Simulation summary

1. low-density a-InGaZnO4 containing one V_O, ρ = 5.24 g cm⁻³, 168-atom sample no. 7: HISS + transition-state theory with r²SCAN prefactors (remark: a learned potential made the glass; not checked against measurements; corrected for the glass's own relaxation; a lower path may be missing) activation energy of the defect diffusion coefficient, charge +2, 100–400 °C 1.51 eV, log10 of the diffusion pre-exponential factor D_0 in cm²/s, charge state +2, 100 to 400 °C -0.9